DFT results

ScFeAl2 (P4/mmm, no. 123)
functional: r2SCAN
net spin moment: 0.7 Bohr magnetons per atom

Cs2RuF2IBr3 (Fmm2)
functional: HSE06
net spin moment: 0.2 Bohr magnetons per atom

UHg2 (P6/mmm, no. 191), (11-20) slab, 12.7 Å film
functional: HSE06
net spin moment: 1.1 Bohr magnetons per atom

Co2NiCu3 (P3m1, no. 156)
functional: r2SCAN
net spin moment: 0.7 Bohr magnetons per atom

MnCo2PdNi4 (P-4m2)
functional: r2SCAN
net spin moment: 1.3 Bohr magnetons per atom

Mn2Ga5 (P4/mbm, no. 127), (100) slab, 8.7 Å film
functional: PBEsol
net spin moment: 0.7 Bohr magnetons per atom

Fe6CoPt2Ni (P4mm, no. 99), (110) slab, 7.7 Å film
functional: r2SCAN
net spin moment: 2.2 Bohr magnetons per atom

Ni4Cu (I4/m)
functional: PBEsol
net spin moment: 0.4 Bohr magnetons per atom